Calculated properties

## Zn2Sn2AsP3 [C2], (31-1) slab
r²SCAN results
remark: may be polar
surface formation energy: 0.90 J/m^2

## sodium chromium fluoride (Na3CrF6) [P2_1/c]
r2SCAN+U results
calculated density: 3.21 g/cm³
energy relative to competing phases: -40 meV per atom

## Rb4U3O8(AsO4)2 [P2_1/m]
r2SCAN+rVV10 results
calculated density: 5.74 g/cm³
energy relative to competing phases: -22 meV per atom
cohesive energy Ec: 5.53 eV atom⁻¹

## tetragonal YPO4, gap: HSE06, wavelength: 589, thickness: 500
r²SCAN results
theoretical Kane energy EP of the lowest direct interband transition: 0.58 eV

## lithium strontium antimonide (LiSrSb) [Pnma]
r²SCAN results
modulus of rigidity (G): 28 GPa
Young's modulus: 66 GPa

## AgPS3 [C2/m], (021) surface
r2SCAN+rVV10 results
remark: perhaps lowered by a distortion
surface formation energy: 0.28 J/m^2

## Nb-Mo-Ru compound Nb4Mo3Ru [Pmmm]
r²SCAN results
formation energy from the elements: -0.21 eV atom⁻¹

## titanium niobium silicide (Ti2NbSi) [P4_2/n]
r²SCAN results
remark: the magnetic order is undecided
net magnetization: 0.00 μB/atom

## iridium boride (IrB3) [P6_3/mmc], (20-21) slab
r²SCAN results
surface formation energy: 1.77 J/m^2

## Ho3ScO6 [R-3]
HSE06 results
remark: 4f levels left out
theoretical smallest direct gap: 6.14 eV
theoretical electronic band gap Eg with SOC included: 6.11 eV

## PF5 [P63/mmc], (21-30) surface
r2SCAN+rVV10 results
surface formation energy: 0.11 J/m^2

## scandium selenide (Sc3Se4) [Cmmm]
r²SCAN results
V/N: 22.8 Å^3/atom

## CaNi2P4 [Fddd]
r²SCAN results
bulk modulus B0: 116 GPa

## Ti-V-Pd compound Ti2VPd [Fm-3m]
r²SCAN results
modulus of rigidity (G): 53 GPa
Young's modulus: 141 GPa

## Hf3GeO8 [I-42m]
r²SCAN results
bulk modulus B0: 229 GPa

## cobalt aluminum silicide (Co6Al5Si) [Cmmm]
r²SCAN results
formation energy from the elements: -0.54 eV atom⁻¹